{"formula": "CrNi5Ir6", "sg": "C2/m", "xc": "r²SCAN", "nearest neighbours (Ni–Ir) [Å]": 2.56, "nearest neighbours (Cr–Ir) [Å]": 2.59}
{"formula": "SrMg4In8", "sg": "I4/mmm", "xc": "r²SCAN", "volume [Å³ per atom]": 25.2}
{"formula": "La6YMg5", "sg": "Cmmm", "xc": "r²SCAN", "electrons per atom (filled shells, La 5d)": 2.7, "band centre from the Fermi level (filled shells, La 5d) [eV]": -1.07, "electrons per atom (filled shells, La 4f)": 0.1, "band centre from the Fermi level (filled shells, La 4f) [eV]": -0.62, "electrons per atom (filled shells, Y 4d)": 1.9, "band centre from the Fermi level (filled shells, Y 4d) [eV]": -1.02}
{"formula": "CeAsTe", "sg": "I4/mmm", "xc": "HSE06", "calculated band gap [eV]": 0.00}
{"formula": "LiFePuO6", "sg": "P4_2nm", "xc": "r²SCAN", "distance to the next valence band of its spin [eV]": 0.00}
{"formula": "Zr2VPt9", "sg": "P4/mmm", "xc": "r²SCAN", "states at the Fermi level per eV per atom of its element (Zr 4d)": 0.12, "states at the Fermi level per eV per atom of its element (V 3d)": 0.86, "states at the Fermi level per eV per atom of its element (Pt 5d)": 0.34}
{"formula": "Ca3Ag9Ga2", "sg": "Immm", "xc": "r²SCAN", "electrons per atom (filled shells, Ag 4d)": 9.9, "band centre from the Fermi level (filled shells, Ag 4d) [eV]": -4.99, "electrons per atom (filled shells, Ga 4s)": 1.6, "band centre from the Fermi level (filled shells, Ga 4s) [eV]": -6.23, "electrons per atom (filled shells, Ga 4p)": 2.8, "band centre from the Fermi level (filled shells, Ga 4p) [eV]": -2.69}
{"formula": "ZrNiRhPt", "sg": "Pmmm", "xc": "r²SCAN", "plasma frequency [eV]": 4.29, "rms Fermi velocity [×10⁵ m/s]": 4.75, "resistivity times mean free path [×10⁻¹⁶ Ω m²]": 14.6, "lowest plasma frequency [eV]": 3.84, "highest plasma frequency [eV]": 4.57, "resistivity times mean free path along best axis [×10⁻¹⁶ Ω m²]": 12.8}
{"formula": "C10H15As5Cu2FeI2", "sg": "P-1", "xc": "r2SCAN+rVV10", "hole mass (at 10° from c) [m_e]": 9.9}
{"formula": "Tl2PuCl6", "sg": "C2/m", "xc": "r2SCAN+U", "calculated least direct gap [eV]": 1.64, "calculated band gap with spin-orbit coupling [eV]": 1.64}
{"formula": "C4H2CuN2O2", "sg": "C2/c", "xc": "HSE06", "calculated band gap [eV]": 3.77}
{"formula": "Ti3PdPt2", "sg": "Cmmm", "xc": "r²SCAN", "plasma frequency [eV]": 4.87, "rms Fermi velocity [×10⁵ m/s]": 4.63, "resistivity times mean free path [×10⁻¹⁶ Ω m²]": 10.1, "lowest plasma frequency [eV]": 4.23, "highest plasma frequency [eV]": 5.71, "resistivity times mean free path along best axis [×10⁻¹⁶ Ω m²]": 7.82}